r²SCAN gives the (010) surface of Ca2Ir2InSn3 in Cm (8.7 Å film) a work function of 3.99 eV.
HSE predicts that Cd on the In site (12-fold site) in Ag7Cu2In3 in Pm (1 in 9) has a density of states within about 0.4 eV of the Fermi level of 0.252 states/eV per atom.
GGA-PBEsol gives the (110) face of L10 PtHg (12.6 Å film) (remark: doubtful) a density of states within about 0.2 eV of the Fermi level of 0.363 states/eV per atom.
GGA-PBEsol gives Sr2CaPbSe4 in P2/m (remark: doubtful) a mean electron effective mass of 0.42 m_e.
r²SCAN+D4 gives a neutral vacancy on the In sublattice (site 3 of 8) in ordered InP0.5As0.375Sb0.125 in Cm (32-atom cell) a calculated widest gap near the Fermi level of 0.370 eV and a calculated gap between filled and empty levels of 0.000 eV.
TM gives I substituting for Se (site 4 of 6) in TeSe3O in P1 (1 in 18) (remark: doubtful: it includes the strain energy of another functional's geometry) a substitution energy of 0.27 eV.
AM05 gives TiHf5Zr3 in P-62m a density of states within about 0.4 eV of the Fermi level of 0.994 states/eV per atom and an energy of mixing from TiZr8 and TiHf8 in the P6/mmm structure of -13.54 meV/atom.
r²SCAN predicts that a neutral vacancy on the Ge sublattice (next to 4 Ge) in ordered Ge0.8Si0.2 in I4_1/amd (50-atom cell) has a calculated widest gap near the Fermi level of 0.221 eV and a calculated gap between filled and empty levels of 0.000 eV. Measurements on undoped Ge0.8Si0.2 (alloy, Fd-3m) find a band gap of 0.86 eV (single crystal).